Computed values

Q: What does vdW-DF2 give for the CF₂ adsorption complex on clean Au(111) (coverage 0.86 × 10¹⁴ cm⁻², molecular state) (remark: may include a relaxation of the slab itself; the real surface's reconstruction is left out)?
A: The shortest bond from adsorbate C to surface Au is 2.20 Å.